| Compound | Space group | System | Theory | Remark | Surface energy per unit area [J/m²] |
|---|---|---|---|---|---|
| (101) tetragonal PdFeOTe surface | P4/nmm | 3.5-Å-thick slab | r2SCAN meta-GGA | doubtful: the cells may differ in a second way, such as a distortion that only some of them made, so their differences needn't come from the stated change | 0.52 |
| tetragonal BaMnP (barium manganese phosphide) | P4/nmm | (100) slab, 5.7-Å-thick slab | r2SCAN meta-GGA | doubtful: it includes the strain energy of another functional's geometry | 0.90 |
| orthorhombic AgCuS (silver copper sulfide) | Pnma | (100) slab, 15.9-Å-thick slab | DFT (PBEsol) | - | 0.69 |
| (11-20) hexagonal intermetallic AuAg surface | P-6m2 | 8.6-Å-thick slab | r2SCAN meta-GGA | - | 1.06 |
| MgHgTe2 | I-42d | (110) surface, 11.4 Å film | N12 | - | 0.17 |
| (100) tetragonal ZrCoBC surface | P4/nmm | 5.0-Å-thick slab | r2SCAN meta-GGA | - | 3.11 |
| (110) tetragonal intermetallic Hf2RhZn surface | P4/mmm | 7.0-Å-thick slab | SevenNet-0 (machine-learned potential) | - | 1.39 |
| trigonal LaCuS2 (lanthanum copper sulfide) | P3m1 | (11-20) slab, 6.1-Å-thick slab | DFT-LDA | doubtful: it includes the strain energy of another functional's geometry | 0.69 |
| Ni8ZnSi2 | Immm | (001) surface, 5.3 Å film | DFT (PBEsol) | - | 2.51 |
| (100) tetragonal ThRh2B2C surface | I4/mmm | 3.8-Å-thick slab | r²SCAN+SOC | doubtful: it includes the strain energy of another functional's geometry | 2.13 |
| cubic Po (polonium) | Pm-3m | (311) slab, 6.0-Å-thick slab | DFT (PBEsol) | - | 0.33 |
| (010) monoclinic Sr2N2Cl surface | C2/c | 4.1-Å-thick slab | HSE06 hybrid DFT | doubtful: it includes the strain energy of another functional's geometry | 0.66 |